Simulation summary

CsCr5S8 (space group C2/m) by DFT (r2SCAN) (remark: not the ground state) => largest spin moment on one atom 2.927 μB
Cs$_2$NaErF$_6$ (space group I4/mmm, tetragonal), point defect Rb$_{Cs}$, 1 in 6 by DFT (PBEsol) (remark: not the ground state) => largest spin moment on one atom 2.896 μB
6H-BaFeO$_3$ (space group P6$_3$/mmc, hexagonal), point defect B$_{O}$ (site 1 of 2), 1 in 18 by DFT (r2SCAN) => largest spin moment on one atom 3.823 μB
MgScCrS$_4$ (space group Imma, orthorhombic) by LAK => largest spin moment on one atom 3.014 μB
MnBi$_2$GeS$_6$ (space group R3, rhombohedral) by AM05 (remark: not the ground state; doubtful: the moment doesn't fit the electron count, so bands are partly filled on this k-mesh) => largest spin moment on one atom 2.995 μB
Mn2TiS4 (space group Cm), (010) surface, 4.8 Å film by DFT (r2SCAN) => largest spin moment on one atom 4.300 μB
Cs2VF4 (space group I4/mmm) by vdW-DF2 (remark: not the ground state) => largest spin moment on one atom 2.646 μB
Rb$_2$OsF$_6$ (space group P-3m1, trigonal), point defect V$_{Rb}^{×}$, 27-atom cell by r2SCAN+rVV10 (remark: doubtful: the cell's symmetry or starting geometry may have kept it from a lower structure) => largest spin moment on one atom 1.335 μB
Cs$_2$GeF$_2$Cl$_4$ (space group I4/mmm, tetragonal), point defect Ga$_{Ge}$, 1 in 4 by DD-PBE0 => largest spin moment on one atom 0.174 μB
MnS$_2$ (manganese disulphide) (space group R-3m, rhombohedral) by hybrid DFT (HSE06) => largest spin moment on one atom 3.435 μB [lab value: MnS2 (Pa-3): ordered moment = 5 μB (for Mn, 4.2 K)]
CoO (cobaltous oxide) (space group P6$_3$mc, hexagonal), (10-10) facet, 9.3 Å film by DFT (r2SCAN) (remark: not the ground state) => largest spin moment on one atom 2.618 μB
CaLa2RuO6 (space group P21/c) by EV93 => largest spin moment on one atom 1.498 μB